According to hybrid DFT (HSE06), NiPdHf2Si2 [R3m] has a theoretical energy band gap of 0.78 eV.